r2SCAN+rVV10 gives AsSe (Pmma) a crystal density of 4.34 g/cm³. Experimentally, AsSe (monoclinic, P21/c) has a density of 4.811 g/cm³.

DFT-r2SCAN gives Cu7AgF12 (Im-3) a crystal density of 5.61 g/cm³.

DFT-r2SCAN predicts that RuAg3O4 (P4122) has a crystal density of 7.60 g/cm³.

DFT-r2SCAN gives CoFe2MgC (P4/mmm) a crystal density of 5.93 g/cm³.

DFT-r2SCAN predicts that Hf3SiO8 (I-42m) (remark: elastically unstable) has a crystal density of 9.07 g/cm³.

DFT-r2SCAN gives Y2La8Ca (C2/m) a crystal density of 5.32 g/cm³.

r2SCAN+rVV10 gives WS2 (P-6m2) (remark: elastically unstable) a crystal density of 6.93 g/cm³. In experiments on WS2 (hexagonal, P63/mmc), the density is 7.6 g/cm³ (298 K).

r2SCAN+U predicts that MnAg7F12 (P-1) has a crystal density of 6.28 g/cm³.

r2SCAN+U predicts that FeAl4O7 (Cmcm) (remark: elastically unstable) has a crystal density of 3.34 g/cm³.

DFT-r2SCAN predicts that GaPt6Cr (P4/mmm) has a crystal density of 18 g/cm³.

DFT-r2SCAN gives NbO2 (P2/c) a crystal density of 5.95 g/cm³. When NbO2 (I41/a) is measured, the density is 5.9 g/cm³ (single crystal, 293 K).

DFT-r2SCAN predicts that AlLuO3 (R-3c) has a crystal density of 8.41 g/cm³. Measurements on AlLuO3 (perovskite, Pnma) find a density of 8.3 g/cm³ (single crystal, Ce-activated).

DFT-r2SCAN predicts that Ca2P2O7 (P21/c) (remark: elastically unstable) has a crystal density of 2.95 g/cm³. In experiments on it, the density is 2.947 g/cm³ (α, 295.65 K).

DFT-r2SCAN gives TiAl14 (P42/mnm) a crystal density of 2.90 g/cm³.

DFT-r2SCAN gives HfTe3O8 (Ia-3) a crystal density of 6.25 g/cm³.

r2SCAN+rVV10 gives anti-PbO-type CoSe a crystal density of 6.23 g/cm³. When CoSe (hexagonal, P63/mmc) is measured, the density is 7.65 g/cm³ (298 K).

DFT-r2SCAN gives RuAgO4F (C2/m) a crystal density of 4.11 g/cm³.

DFT-r2SCAN gives Sr2ZnWO6 (I4/m) a crystal density of 6.93 g/cm³.

r2SCAN+rVV10 predicts that Hg2SeS (P-4m2) has a crystal density of 7.80 g/cm³.

r2SCAN+rVV10 predicts that Bi5MnCe3 (P63/mcm) has a crystal density of 9.78 g/cm³.

DFT-r2SCAN gives Ga4Au3CuCa2 (P-4m2) a crystal density of 8.59 g/cm³ and a bulk modulus (K) of 82.9 GPa.

DFT-r2SCAN predicts that Tl4Si5O12 (C2/c) has a crystal density of 5.39 g/cm³.

r2SCAN+U gives CoP4O11 (P21/c) a crystal density of 2.84 g/cm³.

r2SCAN+rVV10 predicts that C8H16CuF6N4O4V (P2/c) has a crystal density of 1.97 g/cm³.